Crystal  Space group  Case  Theory  Energy of cleavage [J m-2]
TeAsCl  P63mc  two-dimensional crystal, 5 layers thick  r2SCAN+D3(BJ)  0.72
MgSb2F8  C2/m  sheet, 1 layer  HSE06+D3  0.27
WMoS2Te2  Pm  two-dimensional crystal, 2 layers thick  r2SCAN+rVV10  0.38
ordered Zr0.5Ti0.5Se2  C2/m  two-dimensional crystal, layer count 1  rev-vdW-DF2  0.37
V2SnPt2Se10  Cm  sheet, 1 layer  r2SCAN+D3(BJ)  0.41
AlPS4 (aluminium thiophosphate)  C2/m  two-dimensional crystal, layer count 1  rVV10  0.33
Ge2SnF8  C2/m  sheet, 1 layer  r2SCAN+rVV10  0.23
HfZrSnSe6  R3  two-dimensional crystal, 2 layers thick  r2SCAN+D3(BJ)  0.33